DFT results

crystal  symmetry  functional  result
CuAgSe$_2$  #12  r²SCAN  elastic stiffness C46 -3.0 GPa
Pd$_{20}$Y$_3$P$_6$  #225  r²SCAN  elastic stiffness C11 234 GPa; elastic stiffness C12 130 GPa; elastic stiffness C44 31.6 GPa
La$_2$BaTeO$_7$  #14  r²SCAN  elastic stiffness C46 -0.8 GPa
Ge2ON2  Cmc21  r²SCAN  elastic stiffness C11 360 GPa; elastic stiffness C12 19.1 GPa; elastic stiffness C13 -0.3 GPa; elastic stiffness C22 139 GPa; elastic stiffness C23 5.1 GPa; elastic stiffness C33 41.8 GPa
C$_{11}$H$_8$BrNO$_3$  #2  r2SCAN+rVV10  elastic stiffness C45 0.1 GPa; elastic stiffness C46 -4.7 GPa; elastic stiffness C56 1.2 GPa
PtNi$_6$Cr$_2$  #12  r²SCAN  elastic stiffness C46 1.0 GPa
Cs$_2$Cu$_2$P$_6$O$_{18}$·8H$_2$O  #2  r²SCAN  elastic stiffness C44 16.5 GPa; elastic stiffness C55 14.8 GPa; elastic stiffness C66 10.6 GPa; elastic stiffness C14 0.3 GPa; elastic stiffness C15 -0.2 GPa; elastic stiffness C16 -7.2 GPa
Y4Te3S4  C2/m  r2SCAN+rVV10  elastic stiffness C46 11.9 GPa
ordered Mg$_{0.5}$Zn$_{0.5}$Ga  #62  r²SCAN  elastic stiffness C11 109 GPa; elastic stiffness C12 48.6 GPa; elastic stiffness C13 34.6 GPa; elastic stiffness C22 114 GPa; elastic stiffness C23 38.7 GPa; elastic stiffness C33 131 GPa
Pd$_{12}$La$_2$Si$_7$  #147  r²SCAN  elastic stiffness C11 234 GPa; elastic stiffness C12 115 GPa; elastic stiffness C13 128 GPa; elastic stiffness C33 186 GPa; elastic stiffness C44 70.6 GPa; elastic stiffness C14 -4.3 GPa
NiHf$_2$Ge  #11  r²SCAN  elastic stiffness C46 9.0 GPa
Al$_2$MnSe$_3$S  #1  r²SCAN  elastic stiffness C44 32.9 GPa; elastic stiffness C55 33.2 GPa; elastic stiffness C66 27.6 GPa; elastic stiffness C14 1.2 GPa; elastic stiffness C15 -3.2 GPa; elastic stiffness C16 3.3 GPa
C$_8$H$_{12}$Cl$_2$CuN$_6$  #14  r2SCAN+rVV10  elastic stiffness C46 3.0 GPa
WNiZn$_2$O$_6$  #14  r2SCAN+U  elastic stiffness C11 287 GPa; elastic stiffness C12 135 GPa; elastic stiffness C13 114 GPa; elastic stiffness C22 345 GPa; elastic stiffness C23 131 GPa; elastic stiffness C33 262 GPa
Ir$_4$Zr$_3$Sc  #47  r²SCAN  elastic stiffness C11 271 GPa; elastic stiffness C12 174 GPa; elastic stiffness C13 175 GPa; elastic stiffness C22 257 GPa; elastic stiffness C23 145 GPa; elastic stiffness C33 259 GPa
V$_2$CdBaO$_7$  #62  r²SCAN  elastic stiffness C11 108 GPa; elastic stiffness C12 56.9 GPa; elastic stiffness C13 38.4 GPa; elastic stiffness C22 124 GPa; elastic stiffness C23 29.0 GPa; elastic stiffness C33 74.7 GPa
ordered Zr$_{0.5}$Ti$_{1.5}$Ge  #107  r²SCAN  elastic stiffness C11 173 GPa; elastic stiffness C12 117 GPa; elastic stiffness C13 78.4 GPa; elastic stiffness C33 283 GPa; elastic stiffness C44 76.5 GPa; elastic stiffness C66 128 GPa
V5NiPd4  P4/mmm  r²SCAN  elastic stiffness C11 310 GPa; elastic stiffness C12 40.0 GPa; elastic stiffness C13 129 GPa; elastic stiffness C33 305 GPa; elastic stiffness C44 115 GPa; elastic stiffness C66 24.8 GPa
Tl$_3$OBr  #194  r2SCAN+rVV10  elastic stiffness C11 51.1 GPa; elastic stiffness C12 22.9 GPa; elastic stiffness C13 13.7 GPa; elastic stiffness C33 59.8 GPa; elastic stiffness C44 8.4 GPa
Mn$_2$Ca$_2$P$_2$N  #12  r²SCAN  elastic stiffness C46 0.0 GPa
Sr2GdNbO6  P21/c  r²SCAN  elastic stiffness C11 229 GPa; elastic stiffness C12 115 GPa; elastic stiffness C13 89.7 GPa; elastic stiffness C22 236 GPa; elastic stiffness C23 82.4 GPa; elastic stiffness C33 255 GPa
V$_2$BaF$_{12}$  #5  r2SCAN+rVV10  elastic stiffness C11 40.4 GPa; elastic stiffness C12 14.0 GPa; elastic stiffness C13 11.0 GPa; elastic stiffness C22 46.6 GPa; elastic stiffness C23 10.5 GPa; elastic stiffness C33 42.3 GPa
Ga$_3$CuCa$_3$Si$_2$  #189  r²SCAN  elastic stiffness C11 110 GPa; elastic stiffness C12 41.6 GPa; elastic stiffness C13 33.3 GPa; elastic stiffness C33 140 GPa; elastic stiffness C44 59.8 GPa
Al$_5$Mg$_5$Sr$_2$  #47  r²SCAN  elastic stiffness C44 30.7 GPa; elastic stiffness C55 34.7 GPa; elastic stiffness C66 31.1 GPa
RbAuBr3  C2/m  r2SCAN+rVV10  elastic stiffness C11 29.0 GPa; elastic stiffness C12 9.7 GPa; elastic stiffness C13 17.1 GPa; elastic stiffness C22 35.1 GPa; elastic stiffness C23 16.3 GPa; elastic stiffness C33 18.2 GPa
Mo$_2$RuSe$_4$  #2  r²SCAN  elastic stiffness C24 -3.2 GPa; elastic stiffness C25 2.4 GPa; elastic stiffness C26 -4.5 GPa; elastic stiffness C34 2.6 GPa; elastic stiffness C35 -12.3 GPa; elastic stiffness C36 1.3 GPa
PtIrW  #44  r²SCAN  elastic stiffness C44 232 GPa; elastic stiffness C55 114 GPa; elastic stiffness C66 219 GPa
Sn$_2$Co  #225  r²SCAN  elastic stiffness C11 178 GPa; elastic stiffness C12 66.8 GPa; elastic stiffness C44 36.9 GPa
Ta$_3$CaBa$_4$O$_{12}$  #229  r²SCAN  elastic stiffness C11 296 GPa; elastic stiffness C12 85.1 GPa; elastic stiffness C44 77.2 GPa
CaBi6O4(PO4)4  P-1  r²SCAN  elastic stiffness C44 54.8 GPa; elastic stiffness C55 42.7 GPa; elastic stiffness C66 29.8 GPa; elastic stiffness C14 -2.2 GPa; elastic stiffness C15 -20.9 GPa; elastic stiffness C16 -6.7 GPa
Fe5Zn2Al  I4/mmm  r²SCAN  elastic stiffness C11 176 GPa; elastic stiffness C12 175 GPa; elastic stiffness C13 112 GPa; elastic stiffness C33 215 GPa; elastic stiffness C44 85.8 GPa; elastic stiffness C66 162 GPa
Pd$_4$MgLa$_2$Sb$_3$  #115  r²SCAN  elastic stiffness C11 144 GPa; elastic stiffness C12 54.8 GPa; elastic stiffness C13 85.0 GPa; elastic stiffness C33 125 GPa; elastic stiffness C44 27.5 GPa; elastic stiffness C66 31.7 GPa